Calculated properties

With DFT (r2SCAN), we obtain for ThAsS (#129) an As EFG V_zz of -21.05 10²¹ V/m², an asymmetry parameter of the electric field gradient at the arsenic site of 0.00, a ⁷⁵As nuclear quadrupole resonance (NQR) frequency of 79.1 MHz and a C_Q(⁷⁵As) of 158.3 MHz.